At the DFT-r2SCAN level, Hf on Al's site next to a vacancy of Al in wurtzite AlN [P63mc] (charge -2, atom: N with 2 Al at 1.80 Å and 1 Hf at 1.93 Å, 1.9 Å from the defect) shows a ground-state Bader charge of N of -2.03 e and a defect-induced change in the Bader charge on nitrogen of 0.37 e.